First-principles data

Compound  Space group  Case  Theory  Remark  Result
AlN in the flat-layer P6_3/mmc-type hexagonal structure (planarity imposed), 25% of cation sites occupied by Sc  -  pinned to the wurtzite polymorph's (0001) surface mesh, biaxial in-plane strain of -1%, cation disorder from a single Al36Sc12N48 SQS  r2SCAN+rVV10  -  effective coordination number of aluminum 3.4; mean bond length of aluminum atoms 1.820 angstrom; effective coordination number of scandium 4.2; mean bond length of scandium atoms 2.019 angstrom; effective coordination number of nitrogen 3.4; mean bond length of nitrogen atoms 1.856 angstrom
Mo solute atom in the [001]-tilt Σ5 (210) symmetric grain boundary of bcc W  -  one impurity atom per 0.90 nm²  GGA-PBEsol  only its sign in r2SCAN was checked against measurements  change in ideal work of separation per segregant atom, Rice-Wang thermodynamic model, segregant at its most favourable site on either fracture surface (negative if embrittling) -0.27 eV
aluminum oxide  R-3c  corundum structure, uniaxial strain perpendicular to (11-20), in-plane lattice parameters fixed  r²SCAN  -  longitudinal stiffness coefficient in the linear elastic regime 505 GPa
the aqueous conversion of [CeCl2(H2O)6]²⁺ (square antiprismatic, singlet) to [CeCl2(H2O)5]²⁺ (pentagonal bipyramidal, singlet)  -  balanced by liquid water  LC-ωPBE-D3(BJ)/SMD//B3LYP-D4 with no outer waters  not checked against measurements  ΔG⦵ at 25 °C 8.4 kJ mol⁻¹
reaction Mo((CH3)3CN)(N(CH3)2)2* → Mo(N(CH3)2)2* + (CH3)3CN* on Mo/N-terminated β-Mo2N(001)  -  -  optB88-vdW//rev-vdW-DF2  the same calculation in rev-vdW-DF2 missed its lab check; the program warned about an electronic state; the barrier may be too low, as DFT didn't follow the whole path  activation energy from the adsorbed reactant 0.92 eV
isolated Co⁰–Tl⁰ atom pair  -  lowest-energy spin-unrestricted solution found  scalar-relativistic ωB97M-V  unlike r2SCAN's  2M_S at R = 0.4 Å 0.00; 2M_S at R = 0.8 Å 0.00
a-SiO2  -  one H2O molecule, diffusion bottleneck in a single cell, its center 2.48 Å from the closest atom of the guest-free glass, closest contact d(H–O) = 1.86 Å  r2SCAN+rVV10  this method missed its lab check on average over such films; a learned potential made the glass; the gas only turns or shifts at the saddle; the barrier is only a lower bound for its path; one of the path's saddles is unconfirmed, so the barrier may be too low; the top is approximate, as no saddle converged  energy barrier for permeation from the gas phase to the highest saddle point on the most favourable path through the glass -0.22 eV; diffusion energy barrier ΔE_diff (top of the easiest pathway through the glass, with the lowest-energy site as zero) 0.31 eV; ZPE correction to the activation energy of permeation 0.08 eV
a shorted capacitor of wurtzite Al0.67Sc0.33N (0001) between SrO-ended SrNbO3(001) electrodes  -  8 cation planes thick, ordered alloy with zigzag chains of the rarer cation, cubic perovskite SrNbO3 strained to fit the film, abrupt single-domain model  TASK on r2SCAN+rVV10 geometries  the same calculation in HSE06 missed its lab check; an electrode reconstructed; carriers spilled into the film in r2SCAN+rVV10, so barriers and fields reflect a pinned band edge, not the interface  electron Schottky barrier height with polarization pointing away from the interface 1.76 eV; electron barrier Φe at the interface with positive bound polarization charge -0.96 eV; hole barrier Φh at the interface with negative bound polarization charge 1.30 eV; hole barrier height for polarization directed toward the interface 4.01 eV
gas-phase reaction Si(NHiPr)(OMe)3 → SiH(OMe)3 + HN=CMe2  -  -  ωB97M-V//PBE0-D3(BJ)  not checked against measurements  reaction enthalpy ΔHr at T = 298 K 155.8 kJ mol⁻¹; Gibbs free energy of reaction at 298 K and 1 bar 100 kJ mol⁻¹; Gibbs free energy of reaction at 500 K and 1 bar 60 kJ mol⁻¹; Gibbs free energy of reaction at 700 K and 1 bar 21 kJ mol⁻¹
reaction of [WO2(OH)2(H2O)2] with C4H6O5 in water to give [WO(C4H4O5)(OH)2] and 3 H2O  -  ligand, in any protonation state: L-malate  LC-ωPBE-D3(BJ)/SMD//B3LYP-D4 with no outer waters  not checked against measurements, and ωB97M-V/SMD's mean absolute error on binding constants is 8.1 log units  log K at 25 °C 7.6
Cu2O(100) with 5.6×10¹⁴ cm⁻² bridging OH (copper native oxide model)  -  H2 adsorbed on a full inhibitor layer of bis(dimethylamino)dimethylsilane (bound by SiMe2(NMe2)2 + H* → SiC4H12N* + C2H7N; 1.4 per nm²), 1.43 nm² periodic slab, gas held at 10 Pa  transition-state theory on rev-vdW-DF2//r2SCAN+rVV10  r2SCAN+rVV10 missed its lab check on layers' densities and losses  common logarithm of the fraction of sites occupied by the intact molecule at equilibrium at 250 °C, disregarding reactions -8.6
ZrO2 (polar orthorhombic Pca2₁) doped with Mg on 3.12% of the cation sublattice and charge-balanced by vacancies on 1.56% of O sites  -  zero pressure, single Zr31MgO63 SQS realization, lowest switching path found with all atoms free to move independently, 32 f.u.  r²SCAN  not checked against measurements  energy barrier to polarisation reversal, ΔEb 29.0 meV per formula unit
Al on Ga's site with added H near the interface of amorphous SiO2 on amorphous InGaZnO4 (model 2)  -  z = 2.3 Å into amorphous InGaZnO4, with z = 0 at interface 1  r²SCAN  one site in one model; not checked against measurements  E_bind of H (isolated-atom reference, positive = stable against loss of the atom), EF at the amorphous InGaZnO4 VBM 4.58 eV; E_bind of H (isolated-atom reference, positive = stable against loss of the atom), EF at mid-gap of amorphous InGaZnO4 3.83 eV; energy required to remove the H atom to a free atom, with the Fermi level at the CBM of amorphous InGaZnO4 3.07 eV
amorphous InGaZnO4  -  O atom (bonded to 1 In, 2 Ga and 1 Zn; 3.66 Å from the defect) at interstitial H (charge -1; as a hydroxyl; nearest metals Ga at 2.2 Å, Zn at 2.3 Å, Ga at 2.7 Å, Ga at 2.7 Å and In at 3.0 Å)  r²SCAN  such values missed their lab check; a learned potential made the glass; metals trap two of the electrons, and in HSE06 such forms are almost never as stable as charge +1  C_Q(¹⁷O) 2.78 MHz; EFG tensor asymmetry 0.45
SiCl3CH2CHCH2 on Si-terminated MnP-type RhSi(011), axes b < a < c  -  -  rev-vdW-DF2  -  adsorption-induced change in zero-point energy 0.02 eV; net Bader charge of the adsorbate -1.21 e; ΔΦ_ads at an area of 1.58 nm² per adsorbate 0.04 eV; top harmonic vibrational frequency of the adsorbed species 2967 cm⁻¹
2H-tungsten diselenide  -  P_W  r2SCAN+rVV10  this charge state isn't settled  net atomic charge of P from Bader analysis, defect charge state -2 0.18 e